* trigonal KAg3Mn(CN)6 [No. 149]: r²SCAN energy of formation 0.1 eV per atom
* Hf36CSe18 [P3m1], no spin: r²SCAN energy of formation -0.9 eV per atom